DFT results

[r2SCAN meta-GGA] K2LiAs (space group Cmcm): lowest optical phonon at the zone centre (negative if imaginary) = 72.75 cm⁻¹